Computed values

We ran a dielectric-dependent hybrid + SOC on the junction between β-(Al0.125Ga0.875)2O3 and β-(Al0.625Ga0.375)2O3, pseudomorphic on β-(Al0.625Ga0.375)2O3(001) (remark: this method failed a lab check: barrier for holes) and found that its hole barrier from the first layer into the second is 0.173 eV.

We ran r²SCAN+rVV10 on Pd(001)/β-silicon nitride-structured Si3N4(0001) and found that its spacing is 1.39 Å.